{"compound": "monoclinic BiSbSeTe2", "space_group": "C2/m", "system": "isolated sheet, 1 layer", "method": "HSE06@PBE", "electron affinity [eV]": 4.13}